| formula | space group | system | method | remark | result |
|---|---|---|---|---|---|
| triclinic ZnGa$_2$S$_2$Te$_2$ | P1 | neutral V$_{Zn}$, pure-element reservoirs, 35-atom supercell | LDA | doubtful: it includes the strain energy of another functional's geometry | formation enthalpy 2.3 eV |
| CrMn2Al | P4/mmm | - | r2SCAN | doubtful | heat of formation -0.1 eV per atom |
| CrIrAl2 | Fm-3m | (110) surface, 8.5 Å film | r2SCAN | - | net spin moment 0.9 μ_B/atom |
| rhombohedral LaFeO3 | R-3c | Ca substituting for La, 12.5% Ca | HSE06 | - | electronic density of states near the Fermi level (within about 0.4 eV) 0.083 states/eV per atom; degree of spin polarisation around E$_F$ 100 %; total spin moment m$_s$ of the cell 39 μ_B; maximum atom-resolved spin moment 4.126 μ_B |